Calculated properties

With HSE06 ΔSCF, we obtain for a Si atom (bonded to 3 C at 1.87 to 1.98 Å; 1.9 Å from the defect's centre; 3.1 Å into the 4H-SiC from the interface at the Si face (0001) of 4H-SiC) at a C vacancy (charge 0; 1.3 Å into the 4H-SiC from the interface at the Si face (0001) of 4H-SiC) in a stack of SiO2/4H-SiC (polar faces) (remark: atoms' shifts narrowly missed their lab check; one small model of the interface; atoms move off their sites; the frozen core made Si's shifts 12% too large in test molecules) a Si 2p core-level shift relative to the same atom in the defect-free structure of -0.59 eV.